We ran r2SCAN+rVV10 on orthorhombic YAsTe (Pnma) and found that its shear modulus G is 48.1 GPa, its tensile modulus is 118 GPa, its Poisson's ratio ν is 0.23, its crystal density is 6.42 g/cm3, its K is 71.4 GPa and its universal anisotropy factor AU is 0.25.

When orthorhombic MnPd3O6 (Cmmm) is calculated with r2SCAN+U, the shear modulus G is 68.2 GPa, the tensile modulus is 184 GPa, the Poisson's ratio ν is 0.35, the crystal density is 6.99 g/cm3, the K is 197 GPa and the universal anisotropy factor AU is 1.2.

When VPd4Au (Pmmm) is calculated with DFT (r2SCAN), the shear modulus G is 64.1 GPa, the tensile modulus is 172 GPa, the Poisson's ratio ν is 0.34, the crystal density is 12.4 g/cm3, the K is 178 GPa and the universal anisotropy factor AU is 0.86.

We ran DFT (r2SCAN) on monoclinic Y2Ru2Sn (C2/c) and found that its shear modulus G is 40.4 GPa, its tensile modulus is 108 GPa, its Poisson's ratio ν is 0.33, its crystal density is 7.68 g/cm3, its K is 106 GPa and its universal anisotropy factor AU is 0.39.

When Ba2ZnAs2 (Ibam) is calculated with r2SCAN+rVV10, the shear modulus G is 22.1 GPa, the tensile modulus is 56.7 GPa, the Poisson's ratio ν is 0.28, the crystal density is 5.39 g/cm3, the K is 43.2 GPa and the universal anisotropy factor AU is 0.48.

We ran DFT (r2SCAN) on monoclinic La3Mg2Cu4 (C2/m) and found that its shear modulus G is 15.8 GPa, its tensile modulus is 42.9 GPa, its Poisson's ratio ν is 0.36, its crystal density is 5.83 g/cm3, its K is 47.2 GPa and its universal anisotropy factor AU is 1.4.

We ran DFT (r2SCAN) on monoclinic Ti2Nb6Sn (C2/m) and found that its shear modulus G is 47.2 GPa, its tensile modulus is 128 GPa, its Poisson's ratio ν is 0.36, its crystal density is 7.83 g/cm3, its K is 152 GPa and its universal anisotropy factor AU is 0.26.

When Ni(UO2)2(PO4)2·12H2O (P-1) is calculated with r2SCAN+U+rVV10, the shear modulus G is 16.6 GPa, the tensile modulus is 42.4 GPa, the Poisson's ratio ν is 0.28, the crystal density is 3.25 g/cm3, the K is 31.9 GPa and the universal anisotropy factor AU is 2.0.

When orthorhombic LaW2B6 (Immm) is calculated with DFT (r2SCAN), the shear modulus G is 180 GPa, the tensile modulus is 436 GPa, the Poisson's ratio ν is 0.21, the crystal density is 9.81 g/cm3, the K is 249 GPa and the universal anisotropy factor AU is 0.31.

When CoPtF6 (P-31c) is calculated with r2SCAN+U, the shear modulus G is 29.1 GPa, the tensile modulus is 75.3 GPa, the Poisson's ratio ν is 0.29, the crystal density is 6.36 g/cm3, the K is 59.6 GPa and the universal anisotropy factor AU is 0.67. Measurements on CoPtF6 (LiSbF6 type, R-3) find a density of 6.09 g/cm³ (powder).

When rhombohedral V3Mo3Al2 (R32) is calculated with DFT (r2SCAN), the shear modulus G is 94.1 GPa, the tensile modulus is 244 GPa, the Poisson's ratio ν is 0.30, the crystal density is 7.15 g/cm3, the K is 202 GPa and the universal anisotropy factor AU is 0.20.

We ran DFT (r2SCAN) on Sc2ZnAl9 (P4/mmm) and found that its shear modulus G is 35.9 GPa, its tensile modulus is 95.2 GPa, its Poisson's ratio ν is 0.32, its crystal density is 3.29 g/cm3, its K is 90.6 GPa and its universal anisotropy factor AU is 0.90.

We ran DFT (r2SCAN) on orthorhombic Ni3IrGe2 (Pmc21) and found that its shear modulus G is 58.8 GPa, its tensile modulus is 161 GPa, its Poisson's ratio ν is 0.37, its crystal density is 11.5 g/cm3, its K is 208 GPa and its universal anisotropy factor AU is 0.37.

When orthorhombic YBi2TaO7 (Imma) is calculated with DFT (r2SCAN), the shear modulus G is 75.6 GPa, the tensile modulus is 195 GPa, the Poisson's ratio ν is 0.29, the crystal density is 8.43 g/cm3, the K is 149 GPa and the universal anisotropy factor AU is 0.40.

When cubic ScNiIrSn (F-43m) is calculated with DFT (r2SCAN), the shear modulus G is 46.7 GPa, the tensile modulus is 128 GPa, the Poisson's ratio ν is 0.37, the crystal density is 10.7 g/cm3, the K is 166 GPa and the universal anisotropy factor AU is 3.9.

We ran DFT (r2SCAN) on monoclinic YBi2InO6 (P21/c) and found that its shear modulus G is 59.1 GPa, its tensile modulus is 155 GPa, its Poisson's ratio ν is 0.31, its crystal density is 8.29 g/cm3, its K is 135 GPa and its universal anisotropy factor AU is 0.13.